Q: What does ωB97M-V//ωB97X-D3(BJ) give for the gas-phase dissociation Ta(NtBu)(NMe2)3⁺ → Ta(NtBu)(NMe2)2 + NMe2⁺ (remark: not checked against measurements; a ground state's spin is unsure; the ion is taken intact, though it has a lower isomer)?
A: The 0 K dissociation energy is 5.71 eV.

Task: estimate the ωB97M-V//ωB97X-D3(BJ) result for the I⁻ + ScI(OH) dissociation channel of isolated ScI2(OH)⁻ (remark: not checked against measurements).
Answer: 0 K dissociation energy 2.35 eV

Task: estimate the ωB97M-V//ωB97X-D3(BJ) result for the gas-phase dissociation AlF2(NH2)⁻ → AlF2 + NH2⁻ (remark: not checked against measurements).
Answer: 0 K dissociation energy 4.20 eV

Q: What does ωB97M-V//ωB97X-D3(BJ) give for bond cleavage in gaseous GeClI⁻ yielding GeCl⁻ and a neutral I atom (remark: not checked against measurements)?
A: The 0 K dissociation energy is 3.11 eV.

Task: estimate the ωB97M-V//ωB97X-D3(BJ) result for the gas-phase dissociation FNO2⁺ (in loosely held pieces) → FNO + O⁺ (remark: not checked against measurements; unsure, as CCSD(T) disagrees).
Answer: 0 K dissociation energy 4.72 eV

Task: estimate the ωB97M-V//ωB97X-D3(BJ) result for the gas-phase dissociation SnMe3(NEt2)⁻ → SnMe3 + NEt2⁻ (remark: not checked against measurements; the ion is at best metastable).
Answer: 0 K dissociation energy 1.52 eV

Q: What does ωB97M-V//ωB97X-D3(BJ) give for the gas-phase dissociation WF2Cl2⁺ → WF2Cl + Cl⁺ (remark: not checked against measurements)?
A: The 0 K dissociation energy is 8.41 eV.

Task: estimate the ωB97M-V//ωB97X-D3(BJ) result for ReOF2⁺ → ReF2⁺ + O (gas phase) (remark: not checked against measurements; a ground state's spin is unsure).
Answer: 0 K dissociation energy 6.16 eV

Task: estimate the ωB97M-V//ωB97X-D3(BJ) result for the gas-phase dissociation Ti(OEt)2⁺ → Ti(OEt) + OEt⁺ (rearranged) (remark: not checked against measurements; a ground state's spin is unsure).
Answer: 0 K dissociation energy 4.90 eV

Q: What does ωB97M-V//ωB97X-D3(BJ) give for bond cleavage in gaseous SiH3Cl⁻ yielding SiH2Cl⁻ and a neutral H atom (remark: not checked against measurements; the ion is at best metastable)?
A: The 0 K dissociation energy is 1.64 eV.

Q: What does ωB97M-V//ωB97X-D3(BJ) give for the gas-phase dissociation Mo(cod)(CO)2⁻ → Mo(cod)(CO)⁻ + CO (cod: 1,5-cyclooctadiene) (remark: not checked against measurements)?
A: The 0 K dissociation energy is 1.94 eV.

Task: estimate the ωB97M-V//ωB97X-D3(BJ) result for the gas-phase dissociation In(OMe)⁺ → In⁺ + OCH3 (remark: not checked against measurements).
Answer: 0 K dissociation energy 0.86 eV